Computed values

formula; space group; functional; calculated energy gap [eV]
cubic Ba3SiO5; P-43m; HSE06; 4.43
trigonal CoPtF6; P-31c; r2SCAN+U; 2.28